DFT results

Compound	Space group	Functional	Result
monoclinic SrBaK<sub>2</sub>I<sub>6</sub>	No. 12	r²SCAN	average distance from Sr to its 6 nearest neighbors 3.298 Å; average distance from Ba to its 6 nearest neighbors 3.441 Å
monoclinic Zn<sub>2</sub>CaSr<sub>2</sub>P<sub>4</sub>	No. 12	r²SCAN	average distance from Sr to its 6 nearest neighbors 3.139 Å; average distance from Ca to its 6 nearest neighbors 2.975 Å